{"formula": "cobalt iridium aluminum oxide (CoIrAl₂O₈)", "sg": "Immm", "xc": "DFT-r2SCAN", "mean atomic volume [Å3/atom]": 9.3}
{"formula": "ordered CoSn₀.₅Ge₀.₅", "sg": "P2₁/c", "case": "(0 0 1) surface, 8.1 Å film", "xc": "DFT-HSE06", "remark": "doubtful: it includes the strain energy of another functional's geometry", "surface energy [J m⁻²]": 2.05}
{"formula": "Sc2Pt4ZnSi3", "sg": "P-4m2", "case": "neutral Zn-on-Si antisite (8-fold site), 30-atom cell, from the pure elements", "xc": "DFT-HSE06", "remark": "doubtful: it includes the strain energy of another functional's geometry", "ΔEf [eV]": 0.62}
{"formula": "HfTa₆Mo₂ intermetallic", "sg": "C2/m", "case": "(1 0 0) surface, 9.8 Å film", "xc": "DFT-r2SCAN", "density of states N(E) averaged over approximately EF ± 0.2 eV [states/eV per atom]": 1.014}
{"formula": "VAlO3", "sg": "P21/m", "case": "(110) surface, 10.4 Å film", "xc": "r²SCAN+D3(BJ)-ATM", "remark": "not the ground state", "largest atomic spin magnetic moment [μ_B]": 1.661}
{"formula": "La₈SbPTe₆", "sg": "C2/m", "xc": "DFT-HSE06", "remark": "doubtful: it includes the strain energy of another functional's geometry", "mixing enthalpy with respect to R3̄m La₄PTe₃ and R3̄m La₄SbTe₃ [meV/atom]": 4.853}
{"formula": "platinum selenide (Pt₃Se₄)", "sg": "R3̄m", "xc": "vdW-DF3-opt1", "density of states N(E) averaged over approximately EF ± 0.4 eV [states/eV per atom]": 0.346}
{"formula": "Ag3Cu", "case": "(0001) film, about 9 Å thick, with Mg for the outermost Ag", "xc": "DFT-HSE06", "remark": "doubtful: the k-mesh, or the interpolation on it, may be too coarse", "density of states N(E) averaged over approximately EF ± 0.2 eV [states/eV per atom]": 0.196}
{"formula": "Y₅SbBi₄", "sg": "Immm", "xc": "DFT (LDA)", "density of states N(E) averaged over approximately EF ± 0.4 eV [states/eV per atom]": 0.173}
{"formula": "RuPdGa₂ intermetallic", "sg": "P4/mmm", "case": "(1 1 0) surface, 8.6 Å film", "xc": "PET-MAD-S 1.6 (machine-learned potential)", "surface energy [J m⁻²]": 1.53}
{"formula": "CaIrGa3", "sg": "I4mm", "case": "(100) surface, 4.2 Å film", "xc": "DFT-PBEsol", "density of states N(E) averaged over approximately EF ± 0.2 eV [states/eV per atom]": 0.643}
{"formula": "La₂Zr₃Zn₂ intermetallic", "sg": "R3m", "xc": "DFT-HSE06", "remark": "doubtful: it includes the strain energy of another functional's geometry", "heat of formation [eV/atom]": -0.09}
{"formula": "YPtAg", "sg": "Cmcm", "case": "(010) surface, 9.5 Å film", "xc": "DFT-PBEsol", "calculated band gap [eV]": 0.00}
{"formula": "ordered ZnSn₀.₅Ge₀.₅As₂", "sg": "I4̄", "case": "(1 0 0) surface, 8.6 Å film", "xc": "DFT-HSE06", "E_vac − E_CBM [eV]": 4.65}
{"formula": "MgPdCuO4", "sg": "Imma", "xc": "PBEsol+DMFT", "largest persistent d-electron local moment in the paramagnet [μ_B]": 0.905, "max. d-shell μ_inst [μ_B]": 0.964}
{"formula": "W₅Ag₂ intermetallic", "sg": "C2/m", "case": "(1 1 0) surface, 8.7 Å film", "xc": "DFT-PBEsol", "work function [eV]": 4.65}
{"formula": "Ba₃Ga₂Al₃ intermetallic", "sg": "P6₃/mmc", "case": "indium-for-gallium substitution (In_Ga), 1 in 8", "xc": "HISS", "density of states N(E) averaged over approximately EF ± 0.4 eV [states/eV per atom]": 0.321}
{"formula": "MoSi₇C₈", "sg": "P3m1", "xc": "DFT-PBEsol", "density of states N(E) averaged over approximately EF ± 0.4 eV [states/eV per atom]": 0.120}
{"formula": "lanthanum uranium arsenide (LaUAs₂)", "sg": "P4/mmm", "case": "(1 1 0) surface, 8.8 Å film", "xc": "DFT-PBEsol", "⟨dNN⟩ [Å]": 2.884, "geometric slab thickness excluding atomic radii [Å]": 6.193, "smallest interatomic separation [Å]": 2.765}
{"formula": "KAgSiF₆", "sg": "P312", "case": "magnesium-for-silver substitution (Mg_Ag), 1 in 6", "xc": "r²SCAN+D3(BJ)", "remark": "doubtful: the result may have an error that comes from the set-up or the analysis", "largest atomic spin magnetic moment [μ_B]": 0.134}
{"formula": "lithium aluminum selenide (LiAlSe₂)", "sg": "Pna2₁", "case": "(0 1 0) surface, 12.4 Å film", "xc": "optB88-vdW", "E_vac − E_CBM [eV]": 3.10}
{"formula": "PtPd3Bi8", "sg": "R-3", "case": "(0001) surface, 11.7 Å film", "xc": "HISS", "work function [eV]": 4.05}
{"formula": "β-magnesium molybdate", "case": "gallium-for-magnesium substitution (Ga_Mg) (site 2 of 2), 25% Ga", "xc": "rev-vdW-DF2", "M_tot per cell [μ_B]": 1, "largest atomic spin magnetic moment [μ_B]": 0.237}
{"formula": "scandium indium titanium selenide (Sc₃In₃TiSe₈)", "sg": "R3̄m", "xc": "DFT-PBEsol", "heat of formation [eV/atom]": -1.17}
{"formula": "gold antimonide (Au₈Sb)", "sg": "I4/mmm", "xc": "DFT-PBEsol", "remark": "without LO-TO splitting", "ω_max(Γ) [1/cm]": 122}
{"formula": "MgPtPdAl", "sg": "F-43m", "xc": "EAM (force field)", "remark": "without LO-TO splitting", "ω_max(Γ) [1/cm]": 321}
{"formula": "Sr3Rh4Bi4", "sg": "I-42m", "case": "Cu substituting for Rh, 1 in 12", "xc": "DFT (LDA)", "density of states N(E) averaged over approximately EF ± 0.4 eV [states/eV per atom]": 0.760, "M_tot per cell [μ_B]": 0.005, "largest atomic spin magnetic moment [μ_B]": 0.001}
{"formula": "magnesium copper oxide (MgCu₂O₄)", "sg": "Imma", "xc": "DFT-HSE06", "density of states N(E) averaged over approximately EF ± 0.4 eV [states/eV per atom]": 0.078, "near-EF spin polarization [%]": -2.78, "largest atomic spin magnetic moment [μ_B]": 0.771}
{"formula": "Al7P3AsSb3", "sg": "R3m", "case": "S substituting for P (site 2 of 3), 1 in 9", "xc": "r²SCAN50", "largest atomic spin magnetic moment [μ_B]": 0.061}
{"formula": "Y₄CTe₂", "sg": "C2/m", "xc": "PET-OMAD-S (machine-learned potential)", "mean atomic volume [Å3/atom]": 24.0}
{"formula": "Ir₂AuZn₄ intermetallic", "sg": "Cmmm", "case": "neutral iridium vacancy (V_Ir), 28-atom cell, from the pure elements", "xc": "MACE-MPA-0 (machine-learned potential)", "ΔEf [eV]": 1.00}
{"formula": "YRh₇ intermetallic", "sg": "Fm3̄m", "xc": "DFT-HSE06", "density of states N(E) averaged over approximately EF ± 0.4 eV [states/eV per atom]": 0.623}